Q: What does r2SCAN meta-GGA give for La<sub>5</sub>B<sub>2</sub>N<sub>6</sub> (#12)?
A: The net moment is 0.00 μB per atom.

Task: estimate the r2SCAN meta-GGA result for TlTiSbO<sub>6</sub> (#149).
Answer: shear modulus 58 GPa and Young's modulus 153 GPa